## C8H18As2O4 in C2/m
DFT-LDA results
remark: doubtful: it includes the strain energy of another functional's geometry
ΔE_f: -0.4 eV atom⁻¹

## NbY₅Zn₆ in Immm, #71
r2SCAN+D3(BJ) results
remark: doubtful: it includes the strain energy of another functional's geometry
ΔE_f: -0.3 eV atom⁻¹

## Ba₃SSe₂ in P3̄m1, #164
r2SCAN meta-GGA results
ΔE_f: -2.4 eV atom⁻¹

## Ta2Nb2VN5 in P-6m2
DFT (PBEsol) results
ΔE_f: -1.3 eV atom⁻¹